With r²SCAN, we obtain for RbFeF$_{6}$ in R$\bar{3}$m an average volume per atom of 15.2 Å³ per atom.

With r²SCAN+SOC, we obtain for ordered Ba$_{0.5}$Ca$_{0.5}$AgAs in P$\bar{3}$m1 (+2% biaxial strain parallel to (11$\bar{2}$0)) (remark: doubtful: the gap is so narrow that the bands may be crossed or inverted) a computed energy band gap of 0.06 eV.

Calculations on Ge13C in I-4m2 (+1% biaxial strain in the (001) plane) with PET-OMAD-S (machine-learned potential) yield an average volume per atom of 21.2 Å³ per atom.

Calculations on ordered Sn$_{0.25}$Si$_{0.75}$ in P$\bar{4}$m2 (uniaxially strained by +1.5% along [100]) with revM11 yield a computed energy band gap of 4.41 eV.